{"formula": "rhombohedral VSn2Se6", "sg": "R-3", "xc": "rev-vdW-DF2", "formation energy per atom [eV per atom]": -0.42}
{"formula": "monoclinic Bi2Si2O7", "sg": "C2/m", "case": "substitutional In on the Si site, 1 out of 6", "xc": "SCAN", "remark": "doubtful: it includes the strain energy of another functional's geometry", "substitution energy [eV]": 6.31}
{"formula": "orthorhombic nickel disulphide (100)", "sg": "Pnnm", "case": "film thickness 9.0 Å", "xc": "r2SCAN+rVV10", "surface energy γ [J m⁻²]": 0.87}
{"formula": "trigonal Ga2Al6N7P", "sg": "P3m1", "case": "substitutional Zn on the Ga site (next to 1 N), with 12.5% zinc", "xc": "DFT-r2SCAN", "a-axis lattice constant [Å]": 3.180, "length of lattice vector c [Å]": 21.00, "⟨d_NN⟩ at the dopant site [Å]": 1.928, "ΔV_atom/V_atom [%]": -0.531}
{"formula": "monoclinic MnSnS4", "sg": "P2/m", "case": "nanosheet, 1L", "xc": "rVV10", "electron affinity [eV]": 6.38}
{"formula": "trigonal MgLaNi2P2", "sg": "P-3m1", "case": "substitutional Li on the Mg site, 1 out of 4", "xc": "r2SCAN+SOC", "substitution energy [eV]": -0.19}
{"formula": "Zr2MoSi2", "sg": "P4/mbm", "xc": "WC", "DOS near E_F (about ±0.4 eV) [states/eV per atom]": 0.418}
{"formula": "monoclinic trilithium tantalate", "sg": "C2/m", "xc": "SevenNet-l3i5 (machine-learned potential)", "formation energy per atom [eV per atom]": -2.45}
{"formula": "tetragonal Y5CuGa4 (101)", "sg": "P4/mmm", "case": "film thickness 13.7 Å", "xc": "HISS", "work function φ [eV]": 3.54}
{"formula": "rhombohedral La2Y3 (11-20)", "sg": "R-3m", "case": "film thickness 7.2 Å", "xc": "DFT-PBEsol", "surface energy γ [J m⁻²]": 1.08}
{"formula": "tetragonal Mg2TiIr5B2", "sg": "P4/mbm", "case": "substitutional Zr on the Ti site, 1 out of 4", "xc": "DFT-PBEsol", "substitution energy [eV]": 0.82}
{"formula": "orthorhombic Au3Ag4 (010)", "sg": "Immm", "case": "film thickness 4.1 Å", "xc": "HSE12s", "computed E_g [eV]": 0.00}